compound & space group & case & method & remark & surface energy per unit area [J/m²] \\
\hline
YGa$_3$Al$_2$ (10$\bar{1}$0) surface & P$\bar{3}$m1 & 15.7 Å slab & DFT (LDA) & doubtful: it includes the strain energy of another functional's geometry & 1.18 \\